DFT results

Formula & Space group & Functional & CIE 1976 lightness & a* (CIELAB colour) & Color parameter b* & C* \\
\hline
Mg4RhPd2 & Cmmm & r2SCAN & 84 & -1 & 7 & 7 \\
Cu6TiNbS8 & P-4m2 & r2SCAN & 57 & -1 & -10 & 10 \\